First-principles data

| crystal | symmetry | system | theory | remark | electron affinity [eV] | experimental value |
|---|---|---|---|---|---|---|
| NH4AsO2 (100) | P2_1/c | outermost layer H, subsurface NH2O, from the bulk band edges | hybrid DFT (HSE06) | - | 0.84 | - |
| KGaCr2O8 | C2/m | (001) surface, ending in half a plane of K over O, from the bulk band edges | hybrid DFT (HSE06) | - | 2.85 | - |
| Mg4VO5 (110) | I4/m | outermost layer MgO, subsurface MgO and VO, from the bulk band edges | hybrid DFT (HSE06) | - | -0.02 | - |
| sulvanite Cu3VS4 (100) | - | outermost layer half a plane of Cu, subsurface 2 S, from the bulk band edges | hybrid DFT (HSE06) | - | 2.95 | - |
| V2O5 | C2/m | (311) surface, ending in half a plane of O over V, half a plane of O and O, from the bulk band edges | hybrid DFT (HSE06) | - | 6.18 | V2O5 (Pmmn): electron affinity = 6.46 eV |
| AgAlSeS (110) | I2_12_12_1 | outermost layer S, subsurface AgAl, from the bulk band edges | DFT (r2SCAN) | - | 4.06 | - |
| TlTmTe2 (01-12) | R-3m | outermost layer Te, subsurface TlTm, from the bulk band edges | hybrid DFT (HSE06) | 4f levels left out | 3.89 | - |
| CaVO3 (001) | P-1 | outermost layer Ca, subsurface 3 O, from the bulk band edges | r²SCAN+U | - | 1.65 | - |